Calculated properties

- In2Mg3O6 (space group C2/m): r2SCAN bulk elastic modulus 133 GPa
- NiV6Ge (space group Pm-3), (211) facet: PBEsol surface formation energy 2.64 J/m²